DFT results

When Pca2₁ HfO<sub>2</sub> with Zr on 25% of cation sites, the dopants filling neighbouring cation planes one after another along b (σ = 0, Hf<sub>24</sub>Zr<sub>8</sub>O<sub>64</sub> supercell) is calculated with r2SCAN+rVV10, the a-axis lattice constant is 5.240 Å, the lattice constant b is 5.030 Å and the c is 5.053 Å.